First-principles data

Compound, System, Theory, Remark, Result
a-In–Ga–Zn–O with cation ratio In:Ga:Zn = 1:4:1, "O atom (bonded to 2 Ga and 1 Zn; 2.91 Å from the defect) at an O vacancy holding two H (charge 0; as two H on metals; the missing O was bonded to 3 Ga; nearest metals Ga at 2.1 Å, Ga at 2.3 Å, Ga at 2.9 Å, Zn at 3.0 Å and Ga at 3.2 Å)", r2SCAN meta-GGA, such values missed their lab check; a learned potential made the glass; includes a lasting rearrangement of the glass, electric quadrupole coupling constant C_Q of the O-17 nucleus 4.66 MHz; asymmetry parameter η of the electric field gradient tensor 0.69
amorphous gallium-zinc oxide (5:1 Ga:Zn), "O atom (of a hydroxyl; neighbours Ga at 1.90 Å (which has 4 O), Ga at 1.90 Å (4 O); H at 0.969 Å; 0.97 Å from the defect) at interstitial H (charge +1; as a hydroxyl; nearest metals Ga at 2.5 Å, Ga at 2.5 Å, Ga at 2.8 Å, Zn at 3.1 Å and Zn at 3.3 Å)", LAK on r²SCAN geometries, such values missed their lab check; a learned potential made the glass, electric quadrupole coupling constant C_Q of the O-17 nucleus 7.41 MHz; asymmetry parameter η of the electric field gradient tensor 0.78
amorphous In-Ga-Zn oxide (In:Ga:Zn = 4:1:1), "O atom (neighbours In at 2.04 Å (which has 4 O), In at 2.07 Å (5 O), In at 2.15 Å (5 O); 2.82 Å from the defect) at interstitial H (charge -1; as H on metal; nearest metals Zn at 1.7 Å, In at 1.8 Å, Ga at 2.8 Å, In at 3.3 Å and In at 3.4 Å)", r2SCAN meta-GGA, such values missed their lab check; a learned potential made the glass; usually not the lowest form at this charge, electric quadrupole coupling constant C_Q of the O-17 nucleus 5.18 MHz; asymmetry parameter η of the electric field gradient tensor 0.43
amorphous indium-zinc oxide (2:1 In:Zn), "O atom (bonded to 2 In and 2 Zn at 2.00 to 2.22 Å), quenched sample no. 4, free of defects", r2SCAN meta-GGA, such values missed their lab check; a learned potential made the glass, electric quadrupole coupling constant C_Q of the O-17 nucleus 1.87 MHz; asymmetry parameter η of the electric field gradient tensor 0.82
amorphous gallium-zinc oxide (1:2 Ga:Zn), "O atom (bonded to 1 Ga and 2 Zn; 2.82 Å from the defect) at an O vacancy (charge 0; the missing O was bonded to 1 Ga and 3 Zn; nearest metals Zn at 1.5 Å, Ga at 1.7 Å, Zn at 2.2 Å, Zn at 2.2 Å and Zn at 3.3 Å)", HSE06 on r²SCAN geometries, such values missed their lab check; a learned potential made the glass, electric quadrupole coupling constant C_Q of the O-17 nucleus 5.08 MHz
a-In–Ga–Zn–O with cation ratio In:Ga:Zn = 3:2:1, "O atom (bonded to 2 In and 1 Ga; 3.40 Å from the defect) at interstitial H (charge -1; as a hydroxyl; nearest metals Ga at 2.3 Å, Ga at 2.6 Å, Zn at 2.6 Å, Ga at 2.7 Å and In at 2.9 Å)", LAK on r²SCAN geometries, "such values missed their lab check; a learned potential made the glass; it may ionize in a larger cell; metals trap two of the electrons, and in HSE06 such forms are almost never as stable as charge +1", electric quadrupole coupling constant C_Q of the O-17 nucleus 3.60 MHz
amorphous Ga-Zn oxide (Ga:Zn = 1:1), "O atom (bonded to 2 Ga and 1 Zn; 3.62 Å from the defect) at an O vacancy (charge 0; the missing O was bonded to 3 Ga; nearest metals Ga at 1.6 Å, Ga at 1.7 Å, Ga at 2.4 Å, Zn at 3.0 Å and Zn at 3.4 Å)", HSE06 on r²SCAN geometries, such values missed their lab check; a learned potential made the glass, electric quadrupole coupling constant C_Q of the O-17 nucleus -3.40 MHz
amorphous indium-gallium oxide (1:1 In:Ga), "O atom (bonded to 1 In and 2 Ga; 3.52 Å from the defect) at an O vacancy (charge +2; the missing O was bonded to 1 In and 2 Ga; nearest metals Ga at 2.1 Å, In at 2.3 Å, Ga at 2.4 Å, Ga at 3.0 Å and In at 3.5 Å)", LAK on r²SCAN geometries, such values missed their lab check; a learned potential made the glass, electric quadrupole coupling constant C_Q of the O-17 nucleus 6.66 MHz
amorphous In-Zn oxide (In:Zn = 1:5), "O atom (bonded to 4 Zn; 2.49 Å from the defect) at an O vacancy holding two H (charge 0; as two H on metals; the missing O was bonded to 4 Zn; nearest metals Zn at 1.9 Å, Zn at 1.9 Å, Zn at 2.3 Å, Zn at 2.4 Å and Zn at 3.1 Å)", LAK on r²SCAN geometries, such values missed their lab check; a learned potential made the glass, electric quadrupole coupling constant C_Q of the O-17 nucleus 2.82 MHz
amorphous In-Zn oxide (In:Zn = 1:2), "O atom (bonded to 2 In and 2 Zn; 2.88 Å from the defect) at an O vacancy holding one H (charge +1; as H on metal; the missing O was bonded to 3 Zn; nearest metals Zn at 1.7 Å, Zn at 1.8 Å, Zn at 2.7 Å, Zn at 2.9 Å and Zn at 3.2 Å)", HSE06 on r²SCAN geometries, such values missed their lab check; a learned potential made the glass, electric quadrupole coupling constant C_Q of the O-17 nucleus 5.57 MHz
amorphous In-Ga oxide (In:Ga = 3:1), "O atom (bonded to 3 In; 2.87 Å from the defect) at interstitial H (charge +1; as a hydroxyl; nearest metals In at 2.6 Å, In at 2.6 Å, In at 2.6 Å, In at 2.8 Å and In at 3.2 Å)", LAK on r²SCAN geometries, such values missed their lab check; a learned potential made the glass; includes a lasting rearrangement of the glass, electric quadrupole coupling constant C_Q of the O-17 nucleus 4.35 MHz
amorphous indium-zinc oxide (1:1 In:Zn), "O atom (bonded to 1 In and 3 Zn at 1.92 to 2.22 Å), quenched sample no. 7, free of defects", r2SCAN meta-GGA, such values missed their lab check; a learned potential made the glass, electric quadrupole coupling constant C_Q of the O-17 nucleus -3.48 MHz; asymmetry parameter η of the electric field gradient tensor 0.35